DFT results

1. PtNiF6 in R-3: r2SCAN magnetization M 0.25 μB per atom; vs observed: saturation moment per atom 0.136 μB (LiSbF6 type, 4.2 K, magnetization vs 1/H)
2. Sn2Sr3NaK in R3m: r2SCAN magnetization M 0.00 μB per atom